{"formula": "Ni6AlSn", "sg": "P4/mmm, No. 123", "xc": "r2SCAN meta-GGA", "states at Fermi level with spin-orbit coupling [per eV per atom]": 0.42}
{"formula": "BaZnSbI", "sg": "R-3m, No. 166", "xc": "r2SCAN+rVV10", "states at Fermi level with spin-orbit coupling [per eV per atom]": 0.01}
{"formula": "Tl3(SeH)4", "sg": "P-1, No. 2", "xc": "r2SCAN+rVV10", "states at Fermi level with spin-orbit coupling [per eV per atom]": 0.15}
{"formula": "AgIrTe4", "sg": "P2/m, No. 10", "xc": "r2SCAN+rVV10", "states at Fermi level with spin-orbit coupling [per eV per atom]": 0.31}
{"formula": "SrPtSn2", "sg": "P21/m, No. 11", "xc": "r2SCAN meta-GGA", "states at Fermi level with spin-orbit coupling [per eV per atom]": 0.39}
{"formula": "Ta2NbW3Mo6", "sg": "Immm, No. 71", "xc": "r2SCAN meta-GGA", "states at Fermi level with spin-orbit coupling [per eV per atom]": 0.46}
{"formula": "La3NiSn7", "sg": "Amm2, No. 38", "xc": "r2SCAN meta-GGA", "states at Fermi level with spin-orbit coupling [per eV per atom]": 0.41}
{"formula": "Ti5WRu6", "sg": "Immm", "xc": "r2SCAN meta-GGA", "states at Fermi level with spin-orbit coupling [per eV per atom]": 0.43, "cohesive energy with spin-orbit coupling [eV/atom]": 6.27}